rev-vdW-DF2 gives solid Sc(C12H19N2)3 (C12H19N2 has SMILES CC(C)N=C(C#CC1CC1)[N-]C(C)C) (ordered P-1 representation of a disordered molecular crystal, 2-formula-unit primitive cell, hypothetically packed as in the analogous Ho compound) a mean Sc-N bond length of 2.226 angstrom, a shortest intermolecular d(C···H) of 2.64 angstrom, a shortest intermolecular d(H···H) of 2.11 angstrom and a shortest intermolecular d(C···C) of 3.43 angstrom.